DFT results

Sr2TiNbO6 (P4/mmm) (+4.5% shear strain between [110] and [001]) was studied in DFT-PBEsol, where its density of states N(E) averaged over approximately EF ± 0.2 eV equals 0.189 states/eV per atom, its E_strain equals 6.792 meV/atom and its σ_shear equals 3.907 GPa.
Pb₂HfSnO₆ (Pmm2, orthorhombic) was studied in PET-OMat-S (machine-learned potential), where its volume equals 14.4 Å³ per atom.
Within rigid-ion Morse (force field), Ba₂SrZr₃O₉ (Cmmm, orthorhombic) (remark: without LO-TO splitting) is found to have a highest optical phonon frequency at Γ of 892 cm^-1.
Within DFT-PBEsol, Ti₂PtCo (P4/mmm, tetragonal) is found to have a density ρ of 10.34 g/cc, an average nearest-neighbour interatomic distance of 2.623 Å, a lattice parameter a of 3.180 Å, a c-axis lattice parameter of 5.556 Å and a Co-site bond length averaged over the 14 nearest neighbours of 2.792 Å.